DFT results

wurtzite GaN (space group P63mc), interstitial Fe, charge +3, spin 5/2, about C3v symmetry, nucleus: Ga with 4 N at 1.84 to 2.15 Å and 1 Fe at 2.43 Å, 2.43 Å from the atom with the most spin, mean of 3 alike
functional: PBEsol on HSE06 geometries
remark: the isotropic part lacks core polarization
A_iso(⁶⁹Ga): -16.1 MHz
⁶⁹Ga anisotropic hyperfine parameter b (A∥ = a + 2b): -0.70 MHz